First-principles data

trigonal PtSn3S6Se2 (P3m1), [11-20] axis strained by +2.4%, remaining dimensions unchanged
functional: PET-OMat-S+D3(BJ) (machine-learned potential)
total energy per atom referenced to zero strain: 4.751 meV atom⁻¹
uniaxial stress σ (positive in tension): 2.815 GPa

rutile germanium dioxide (P4_2/mnm), under +3% shear between [001] and [100]
functional: MACE-MPA-0 (machine-learned potential)
total energy per atom referenced to zero strain: 3.777 meV atom⁻¹
shearing stress: 4.135 GPa

TiAl3-type Pd3Ta, [100] axis strained by +3.6%, remaining dimensions unchanged
functional: EAM (force field)
total energy per atom referenced to zero strain: 10.30 meV atom⁻¹
uniaxial stress σ (positive in tension): 5.153 GPa

orthorhombic cobalt monosilicide (Immm), under +3.38% shear between [010] and [001]
functional: GFN1-xTB (tight binding)
total energy per atom referenced to zero strain: 5.654 meV atom⁻¹
shearing stress: 4.263 GPa